Computed values

CuPdSn [I4/mmm], neutral Cu-on-Sn antisite defect (CuSn), 30-atom host supercell by SCAN → density of states within about 0.4 eV of the Fermi level 0.389 states/eV per atom
MgPSe3 [R-3], two-dimensional (2D) nanosheet, 1-layer slab by r2SCAN+rVV10 → electron affinity 3.73 eV